crystal; case; theory; remark; result
monolayer MoS2, with one top S in 16 missing; etch step CCl4(g) → CCl3 (near the surface, with no covalent bond to it) + Cl (on 3 Mo) (CCl4 breaking its C-Cl bond), surface unit cell of 1.40 nm²; transition-state theory on rev-vdW-DF2//r2SCAN+rVV10; "not checked against measurements; the path was followed in a higher electronic state"; "log10 of the rate of crossing the barrier in s⁻¹ (from the gas at 1 Torr, per free site, 25 °C) 2.0; log10 of the rate of crossing the barrier in s⁻¹ (from the gas at 1 Torr, per free site, 250 °C) 1.9; log10 of the rate of crossing the barrier in s⁻¹ (from the gas at 1 Torr, per free site, 600 °C) 2.0; log10 of the rate constant of crossing the barrier in s⁻¹ (from the adsorbed state, 25 °C) 7.2; log10 of the rate constant of crossing the barrier in s⁻¹ (from the adsorbed state, 250 °C) 9.3; log10 of the rate constant of crossing the barrier in s⁻¹ (from the adsorbed state, 600 °C) 10.5"
α-cristobalite SiO2(101) with 4.9 single silanols per nm²; "reaction O-MoCl4* + MeOH → O-MoCl3(OMe)* + HCl (co-reactant's ligand exchange; following O-H* + MoCl5 → O-MoCl4* + HCl; the grafted Mo is bonded to one O of the surface), 1.63 nm² cell"; transition-state theory on RPBE//r2SCAN+rVV10; "r2SCAN+rVV10 missed its lab check on barriers; the products lie above the transition state; the saddle may be that of another motion"; "log10 of the rate of crossing the barrier in s⁻¹ (from the gas at 1 Torr, per free site, 200 °C) -4.9; log10 of the rate of crossing the barrier in s⁻¹ (from the gas at 1 Torr, per free site, 300 °C) -4.0; log10 of the rate of crossing the barrier in s⁻¹ (from the gas at 1 Torr, per free site, 400 °C) -3.4; log10 of the rate constant of crossing the barrier in s⁻¹ (from the adsorbed state, 100 °C) 4.8"
(2×1)-reconstructed Si(100) surface with each dimer atom capped by a single H; etch step (*Si)2(*SiH)Si(CH3) + HF(g) → (*Si)2SiF(CH3) + *SiH2 (HF breaking the Si-Si dimer bond), 1.18 nm² supercell; transition-state theory on HSE06-D3(BJ)//r2SCAN+rVV10; r2SCAN+rVV10 missed its lab check on barriers; "log10 of the rate of crossing the barrier in s⁻¹ (from the gas at 1 Torr, per free site, 25 °C) -21.9; log10 of the rate of crossing the barrier in s⁻¹ (from the gas at 1 Torr, per free site, 250 °C) -11.2; log10 of the rate of crossing the barrier in s⁻¹ (from the gas at 1 Torr, per free site, 600 °C) -5.4; log10 of the rate constant of crossing the barrier in s⁻¹ (from the adsorbed state, 25 °C) -15.2"
adsorbate-free m-ZrO2(-111); etch step CH3F(g) → CH3 (on 1 O) + F (on 1 Zr) (CH3F breaking its C-F bond), surface unit cell of 1.33 nm²; transition-state theory on rev-vdW-DF2//r2SCAN+rVV10; not checked against measurements; "log10 of the rate of crossing the barrier in s⁻¹ (from the gas at 1 Torr, per free site, 25 °C) -12.7; log10 of the rate of crossing the barrier in s⁻¹ (from the gas at 1 Torr, per free site, 250 °C) -6.6; log10 of the rate of crossing the barrier in s⁻¹ (from the gas at 1 Torr, per free site, 600 °C) -3.1; log10 of the rate constant of crossing the barrier in s⁻¹ (from the adsorbed state, 25 °C) -11.3; log10 of the rate constant of crossing the barrier in s⁻¹ (from the adsorbed state, 250 °C) -1.3; log10 of the rate constant of crossing the barrier in s⁻¹ (from the adsorbed state, 600 °C) 4.1"
AlN(10-10) with full NH2 coverage of the surface Al sites and full H coverage of the surface N sites (one per site); "reaction N-AlCl2* + NH3 → N-AlCl(NH2)* + HCl (co-reactant's ligand exchange; following N-H* + AlCl3 → N-AlCl2* + HCl; the grafted Al is bonded to one N and two NH2 of the surface), surface cell area 0.93 nm²"; transition-state theory on rev-vdW-DF2//r2SCAN+rVV10; "r2SCAN+rVV10 missed its lab check on barriers; a higher saddle may lie on the way; the products lie above the transition state"; "log10 of the rate of crossing the barrier in s⁻¹ (from the gas at 1 Torr, per free site, 100 °C) -4.5; log10 of the rate of crossing the barrier in s⁻¹ (from the gas at 1 Torr, per free site, 200 °C) -3.2; log10 of the rate of crossing the barrier in s⁻¹ (from the gas at 1 Torr, per free site, 300 °C) -2.3; log10 of the rate of crossing the barrier in s⁻¹ (from the gas at 1 Torr, per free site, 400 °C) -1.7; log10 of the rate constant of crossing the barrier in s⁻¹ (from the adsorbed state, 100 °C) 0.7; log10 of the rate constant of crossing the barrier in s⁻¹ (from the adsorbed state, 200 °C) 3.1"
Ge(110) surface with its remaining dangling bonds terminated by H; reaction SiH3Cl(g) → SiH2Cl* + H* (dissociative adsorption) at two bonded surface atoms (bare Ge and bare Ge), surface cell area 1.36 nm²; transition-state theory on HSE06-D3(BJ)//r2SCAN+rVV10; r2SCAN+rVV10 missed its lab check on barriers; "log10 of the rate of crossing the barrier in s⁻¹ (from the gas at 1 Torr, per free site, 300 °C) -0.1; log10 of the rate of crossing the barrier in s⁻¹ (from the gas at 1 Torr, per free site, 400 °C) 0.1; log10 of the rate of crossing the barrier in s⁻¹ (from the gas at 1 Torr, per free site, 500 °C) 0.3; log10 of the rate constant of crossing the barrier in s⁻¹ (from the adsorbed state, 300 °C) 6.3; log10 of the rate constant of crossing the barrier in s⁻¹ (from the adsorbed state, 400 °C) 7.1; log10 of the rate constant of crossing the barrier in s⁻¹ (from the adsorbed state, 500 °C) 7.7"
otherwise hydrogen-terminated GaN(0001) surface with one substitutional aluminum atom on the nearest same-sublattice top-layer site not bonded to the reaction site; "reaction NH3(g) + CH3* → NH2* + CH4(g) (exchange with a surface group; the molecule's H atom bonds to the surface group's C atom, and the rest of the molecule stays on the surface) at a surface Ga atom, 3/4 ML H, with an H-terminated Ga neighbour, 1.05 nm² supercell"; transition-state theory on r2SCAN+rVV10; not checked against measurements; "log10 of the rate of crossing the barrier in s⁻¹ (from the gas at 1 Torr, per free site, 700 °C) 4.4; log10 of the rate of crossing the barrier in s⁻¹ (from the gas at 1 Torr, per free site, 900 °C) 4.0; log10 of the rate of crossing the barrier in s⁻¹ (from the gas at 1 Torr, per free site, 1100 °C) 3.8; log10 of the rate constant of crossing the barrier in s⁻¹ (from the adsorbed state, 700 °C) 5.7; log10 of the rate constant of crossing the barrier in s⁻¹ (from the adsorbed state, 900 °C) 7.0; log10 of the rate constant of crossing the barrier in s⁻¹ (from the adsorbed state, 1100 °C) 7.9"
otherwise adsorbate-free InP(001) in the 2×4 mixed-dimer structure; "reaction AsH3(g) + Cl* → AsH2* + HCl(g) (exchange with a surface group; the molecule's H atom bonds to the surface group's Cl atom, and the rest of the molecule stays on the surface) at a surface In atom, with an H-terminated P neighbour, 2.77 nm² supercell"; transition-state theory on r2SCAN+rVV10; "not checked against measurements; the barrier may be largely the molecule's release from another site; the products lie above the transition state"; "log10 of the rate of crossing the barrier in s⁻¹ (from the gas at 1 Torr, per free site, 400 °C) -1.2; log10 of the rate of crossing the barrier in s⁻¹ (from the gas at 1 Torr, per free site, 550 °C) -0.6; log10 of the rate of crossing the barrier in s⁻¹ (from the gas at 1 Torr, per free site, 700 °C) -0.1; log10 of the rate constant of crossing the barrier in s⁻¹ (from the adsorbed state, 400 °C) 5.0; log10 of the rate constant of crossing the barrier in s⁻¹ (from the adsorbed state, 550 °C) 6.2; log10 of the rate constant of crossing the barrier in s⁻¹ (from the adsorbed state, 700 °C) 7.0"
Cl-terminated Si(001)-(2×1) with one subsurface C atom directly below the reaction site; "reaction GeH4(g) + Cl* → H* + GeH3Cl(g) (exchange with a surface group; the two bonds swap partners) at a surface Si atom, surface cell area 2.36 nm²"; transition-state theory on RPBE//r2SCAN+rVV10; not checked against measurements; "log10 of the rate of crossing the barrier in s⁻¹ (from the gas at 1 Torr, per free site, 400 °C) -14.1; log10 of the rate of crossing the barrier in s⁻¹ (from the gas at 1 Torr, per free site, 600 °C) -10.2; log10 of the rate of crossing the barrier in s⁻¹ (from the gas at 1 Torr, per free site, 800 °C) -7.7; log10 of the rate of crossing the barrier in s⁻¹ (from the gas at 1 Torr, per free site, 1000 °C) -6.0"
clean amorphous HfO2 surface; etch step SOCl2(g) → Cl (on 1 Hf) + SOCl (on 1 Hf and 1 O) (SOCl2 breaking its S-Cl bond), surface unit cell of 1.19 nm²; transition-state theory on rev-vdW-DF2//r2SCAN+rVV10; "not checked against measurements; one patch of a glass that a learned potential made"; "log10 of the rate of crossing the barrier in s⁻¹ (from the gas at 1 Torr, per free site, 600 °C) 4.4; log10 of the rate constant of crossing the barrier in s⁻¹ (from the adsorbed state, 25 °C) 5.8; log10 of the rate constant of crossing the barrier in s⁻¹ (from the adsorbed state, 250 °C) 8.4; log10 of the rate constant of crossing the barrier in s⁻¹ (from the adsorbed state, 600 °C) 9.9"
chlorine-terminated Si(001)-2×1 surface; "reaction P(SiH3)3(g) + Cl* → P(SiH3)2* + SiH3Cl(g) (exchange with a surface group; the two bonds swap partners) at a surface Ge atom next to Si, surface cell area 2.36 nm²"; transition-state theory on ωB97M-V//r2SCAN+rVV10 with a CCSD(T) cluster correction; not checked against measurements; "log10 of the rate of crossing the barrier in s⁻¹ (from the gas at 1 Torr, per free site, 400 °C) -6.0; log10 of the rate of crossing the barrier in s⁻¹ (from the gas at 1 Torr, per free site, 600 °C) -4.9; log10 of the rate of crossing the barrier in s⁻¹ (from the gas at 1 Torr, per free site, 800 °C) -4.2; log10 of the rate of crossing the barrier in s⁻¹ (from the gas at 1 Torr, per free site, 1000 °C) -3.7; log10 of the rate constant of crossing the barrier in s⁻¹ (from the adsorbed state, 400 °C) 2.7; log10 of the rate constant of crossing the barrier in s⁻¹ (from the adsorbed state, 600 °C) 4.2"
otherwise H-covered Si(001)-2×1, with one Sb atom just under the site; reaction Si2H6(g) → SiH3* + SiH3* (dissociative adsorption) at the two atoms of one dimer (bare Si and bare Si), 2.36 nm² cell; transition-state theory on rev-vdW-DF2//r2SCAN+rVV10; "r2SCAN+rVV10 missed its lab check on barriers; a lower path may exist"; "log10 of the rate of crossing the barrier in s⁻¹ (from the gas at 1 Torr, per free site, 400 °C) -5.1; log10 of the rate of crossing the barrier in s⁻¹ (from the gas at 1 Torr, per free site, 600 °C) -3.4; log10 of the rate of crossing the barrier in s⁻¹ (from the gas at 1 Torr, per free site, 800 °C) -2.3; log10 of the rate of crossing the barrier in s⁻¹ (from the gas at 1 Torr, per free site, 1000 °C) -1.6; log10 of the rate constant of crossing the barrier in s⁻¹ (from the adsorbed state, 400 °C) 2.5; log10 of the rate constant of crossing the barrier in s⁻¹ (from the adsorbed state, 600 °C) 4.7"